Calculated properties

rhombohedral MgCu3S2Te2 (space group R3m, rhombohedral) / DFT-LDA (remark: doubtful: it includes the strain energy of another functional's geometry) / ΔH_f -0.29 eV per atom
trigonal K4SeSO6 (space group P3m1, trigonal) / DFT (PBEsol) / computed minimum direct energy gap 4.402 eV
orthorhombic W3VSi4 (space group Pmmm, orthorhombic) / DFT-LDA / ΔH_f 0.00 eV per atom
K2PtS2 (space group Cmc21), at 4 GPa / DFT (PBEsol) / total (electronic + ionic) dielectric constant 8.1
tetragonal Mg4NbO5 (space group I4/m, tetragonal) / r2SCAN meta-GGA / softest optical mode frequency at q = 0 (negative if unstable) 201.4 cm-1
monoclinic ordered Sn0.75Ge0.25 (space group C2/m, monoclinic) / HSE06 hybrid DFT / density of electronic states g(E) within roughly 0.4 eV on either side of the Fermi level 0.062 states/eV per atom
monoclinic Ba4SbAs3O14 (space group C2/m, monoclinic) / SevenNet-l3i5 (machine-learned potential) / Debye characteristic temperature from elastic data 468.2 K
orthorhombic ordered Si0.5Ge0.5O2 (space group Pnc2, orthorhombic) / HSE06 hybrid DFT / computed minimum direct energy gap 5.570 eV